{"compound": "amorphous InGaZnO₄", "system": "O atom (bonded to 2 In, 1 Ga and 1 Zn; to 2 In and 1 Zn without the defect; 3.42 Å from the defect) at interstitial H (charge -1; as a hydroxyl; nearest metals Ga at 2.5 Å, Zn at 2.7 Å, In at 3.0 Å, In at 3.2 Å and Zn at 3.6 Å)", "method": "HSE06 on r2SCAN geometries", "remark": "such values missed their lab check; a learned potential made the glass; metals trap two of the electrons, and in HSE06 such forms are almost never as stable as charge +1; includes a lasting rearrangement of the glass", "¹⁷O quadrupole coupling constant (C_Q) [MHz]": 2.12}
{"compound": "amorphous In-Ga-Zn oxide (In:Ga:Zn = 1:3:2)", "system": "O atom (bonded to 2 Ga and 2 Zn; 3.88 Å from the defect) at interstitial H (charge -1; as a hydroxyl; nearest metals Ga at 2.4 Å, Zn at 2.6 Å, In at 2.9 Å, Zn at 3.0 Å and Zn at 3.0 Å)", "method": "DFT-r2SCAN", "remark": "such values missed their lab check; a learned potential made the glass; metals trap two of the electrons, and in HSE06 such forms are almost never as stable as charge +1; includes a lasting rearrangement of the glass", "¹⁷O quadrupole coupling constant (C_Q) [MHz]": 3.45, "electric field gradient asymmetry parameter": 0.41}
{"compound": "amorphous In-Ga-Zn-O (In:Ga:Zn = 2:1:1)", "system": "O atom (bonded to 2 In and 1 Ga; to 3 In and 1 Ga without the defect; 2.47 Å from the defect) at an O vacancy (charge +2; the missing O was bonded to 2 In and 1 Zn; nearest metals In at 2.5 Å, In at 2.5 Å, Zn at 2.6 Å, Ga at 2.7 Å and Ga at 3.4 Å)", "method": "LAK on r2SCAN geometries", "remark": "such values missed their lab check; a learned potential made the glass", "¹⁷O quadrupole coupling constant (C_Q) [MHz]": 4.05}